Computed values

| compound | symmetry | functional | energy of formation [eV per atom] |
|---|---|---|---|
| AsTe2 | C2/m, #12 | rev-vdW-DF2 | 0.04 |
| Mg11Mn2O13 | Immm | r²SCAN+U | -2.87 |